Simulation summary

Calculations on monoclinic Fe2Ir (C2/m) with HSE06 yield a calculated bandgap energy of 0.0 eV.

Calculations on Ag at the Au position (AgAu) (site 5 of 7) in monoclinic Pd2Au7CuSn6 (Pm) (14.3% Ag) with vdW-DF3-opt2 (remark: doubtful: the cells may differ in a second way, such as a distortion that only some of them made, so their differences needn't come from the stated change) yield a N(E) within ~0.4 eV of EF of 0.371 states/eV per atom.

Calculations on the trigonal LaLuO3(11-20) surface (P3m1) (5.6 Å film) with HSE06 yield a calculated lowest direct bandgap of 3.967 eV. In the lab, bulk LaLuO3 (perovskite, Pnma) shows an optical gap of 5.6 eV.

With HSE06, we obtain for the neutral La self-interstitial (La_i) in tetragonal LaZr2Ga2 (I4/mmm) (25-atom cell, from the pure elements) (remark: doubtful: it includes the strain energy of another functional's geometry) a formation energy E_f of 3.1 eV.

Calculations on the tetragonal SrBe2N2(100) surface (I4/mcm) (8.4 Å film) with PBEsol yield a γ_surf of 2.3 J/m^2.

Calculations on monoclinic Y2Ni2Si (C2/m) with MS-B86bl yield a N(E) within ~0.4 eV of EF of 0.671 states/eV per atom.

With HSE06, we obtain for Y at the Mg position (YMg) in geikielite (MgTiO3) (1 in 8) a calculated maximum bandgap in the neighbourhood of the Fermi energy of 3.714 eV, a calculated E_LUMO − E_HOMO of 1.670 eV, a net spin magnetization integrated over the cell of 1 Bohr magnetons and a max. atomic spin moment ms of 0.674 Bohr magnetons. Experimentally, undoped MgTiO3 (geikielite, R-3) has a band gap of 3.7 eV.

With HSE06, we obtain for Pt at the Co position (PtCo) (site 5 of 8) in trigonal Co8NiAg (P3m1) (12.5% Pt) (remark: doubtful: the run may have ended in a false, metastable or unconverged electronic or spin state) a N(E) within ~0.4 eV of EF of 0.302 states/eV per atom, a spin polarization near the Fermi level of -23.17 %, a net spin magnetization integrated over the cell of 15.6 Bohr magnetons and a max. atomic spin moment ms of 2.293 Bohr magnetons.

With r2SCAN0, we obtain for orthorhombic Zr2TeSe3 (Pmn21) a calculated bandgap energy of 1.3 eV.

With SCAN+rVV10, we obtain for monoclinic Hf3SnSe8 (P2/m) a formation energy per atom of -1.1 eV/atom.

With PBEsol+DMFT, we obtain for KRuS3 (R-3m) a maximum PM-phase persistent d-shell moment of 0.093 Bohr magnetons, a maximum short-time (τ = 0) d-shell moment of 1.541 Bohr magnetons and a quasiparticle mass renormalization of 1.099.

Calculations on In at the Sn position (InSn) (next to 2 Ge and 2 Si) in triclinic SnGe4Si (P1) (1 in 4) with HSE06 yield a N(E) within ~0.4 eV of EF of 0.139 states/eV per atom.

With HSE06, we obtain for W substituting for Zr in ZrSe3 (P21/m) (1 in 12) (remark: doubtful: it includes the strain energy of another functional's geometry) a ΔE_sub of 5.3 eV.

Calculations on Sb at the Hg position (SbHg) in tetragonal LiHg2TlS4 (I-42m) (1 in 8) with LDA yield a calculated maximum bandgap in the neighbourhood of the Fermi energy of 0.233 eV and a calculated E_LUMO − E_HOMO of 0.000 eV.

Calculations on tetragonal CrMn2Ni5 (I4/mmm) with TM (remark: doubtful: it includes the strain energy of another functional's geometry) yield a formation energy per atom of -0.1 eV/atom.

Calculations on Br at the S position (BrS) (site 1 of 3) in monoclinic BaCaGeS4 (P21/m) (1 in 16) with PBEsol yield a net spin magnetization integrated over the cell of 1 Bohr magnetons and a max. atomic spin moment ms of 0.192 Bohr magnetons.